DFT results

compound; space group; case; theory; remark; result
the gas-phase dissociative ionization e⁻ + SiCl(OMe)2 → SiCl(OMe) + OCH3⁺ (rearranged) + 2 e⁻; -; -; PBE0-D3(BJ)//ωB97X-D3(BJ); not checked against measurements; thermochemical threshold energy at 0 K 10.18 eV
N on O's site near the interface of amorphous SiO₂ on amorphous InGaZnO₄ (model 2); -; 6.4 Å from interface 1 on the amorphous InGaZnO₄ side; HSE06; "one site in one model; a metastable level; the glass itself may hold the carrier; a nearby site is lower; a lower state of another sort isn't counted; includes a wider rearrangement of the stack; this method missed its lab check"; transition level above valence band of amorphous InGaZnO4 (+2/+1) 1.64 eV
ordered Ge₀.₂₅Si₀.₇₅; P-4m2; phosphorus replacing germanium, ordered alloy; HSE06; "a further charge may be stable; this method missed its lab check"; "highest stable charge 1 e; lowest stable charge 0.00 e"
alpha-Al₂O₃; R-3c; phosphorus replacing aluminum, neutral point defects, number density 1·10²⁰ cm⁻³; PBEsol (partly with r²SCAN force constants) + T-matrix and Boltzmann transport; the same calculation in r2SCAN missed its lab check; "mean phonon-defect scattering rate (2 THz) 0.79 ns⁻¹; mean phonon-defect scattering rate (3 THz) 5.3 ns⁻¹; mean phonon-defect scattering rate (4 THz) 29 ns⁻¹; mean phonon-defect scattering rate (6 THz) 180 ns⁻¹; mean phonon-defect scattering rate (8 THz) 140 ns⁻¹; mean phonon-defect scattering rate (12 THz) 130 ns⁻¹"
reaction MoH2Cp2* → MoH2(Cp)* + (Cp)* on Mo(110) precovered with 11.4 O per nm²; -; 1.75 nm² surface supercell; rev-vdW-DF2; "this method missed its lab check on clean surfaces' barriers; the layer has a lower arrangement that the search missed; the barrier may be far too high, as the path may not begin at the reactant's lowest pose; the clean surface was searched harder than the layer; it binds differently on the clean surface"; energy of the transition state less that on the clean surface, both relative to the gas 4.22 eV
gas-phase dissociation GeH2(iPr) → GeH2 + iPr; -; -; PBE0-D3(BJ)//ωB97X-D3(BJ); not checked against measurements; bond dissociation energy at 0 K 1.89 eV
AlPd₂Sr₂; Fdd2; r²SCAN meta-GGA geometry, axes labelled b, a, c from longest to shortest; LAK; -; "product ρλ of resistivity and mean free path (constant mean free path, along a) 35.2 ×10⁻¹⁶ Ω m²; product ρλ of resistivity and mean free path (constant mean free path, along b) 22.8 ×10⁻¹⁶ Ω m²; product ρλ of resistivity and mean free path (constant mean free path, along c) 42.5 ×10⁻¹⁶ Ω m²; product ρλ of resistivity and mean free path (constant mean free path, from the conductivity's mean over directions) 31.3 ×10⁻¹⁶ Ω m²"
bare Cu(111) surface; -; Si atom (bonded to 3 H and C, and to 2 Cu of the surface) of intact adsorbed SiH3Me, adsorbed at an areal density of 1.14/nm²; r²SCAN ΔSCF on r²SCAN+rVV10 geometries; its lab check passed, but had no case like this; core-level Si 2p3/2 binding energy (from the Fermi level, calibrated to one measured line) 100.17 eV
SiCl₃N(CH₃)₂(a) → SiCl₂N(CH₃)₂(a) + Cl(a) on the Si-terminated (111) face of CoSi₂; -; -; rev-vdW-DF2; this method missed its lab check; "activation barrier from the adsorbed reactant 0.81 eV; energy of the transition state relative to the gas-phase reactant 0.17 eV"
wurtzite Al₀.₆₇Sc₀.₃₃N doped with 8.33% La on the cation sites; -; (0001) thin film under 0% biaxial strain, one quasirandom Al₂₈Sc₁₆La₄N₄₈ supercell; r2SCAN; not checked against measurements; longitudinal sound speed along c at open circuit 8.16 km/s
amorphous SiO₂ with 4.1 OH/nm²; -; full inhibitor layer of imidazole (bound by imidazole → imidazole*), 1.45 nm² supercell, coverage of 4.8 molecules/nm²; r²SCAN+rVV10; "one patch of a glass that a learned potential made; the slab has a lower form; this layer may not form"; "highest occupied level of the slab (relative to vacuum) -5.79 eV; lowest unoccupied level of the slab (relative to vacuum) -1.18 eV"
reaction N2H4* → 2 NH2* on Ru(0001) precovered with 1.9 (EtCp) per nm²; -; 1.59 nm² surface supercell; harmonic transition-state theory on r²SCAN+rVV10//rev-vdW-DF2; "the same calculation in rev-vdW-DF2 missed its lab check on clean surfaces' barriers; any barrier to entering the layer is left out"; log10 of the reaction probability per collision from the gas (300 °C, if the layer doesn't block it) 0.0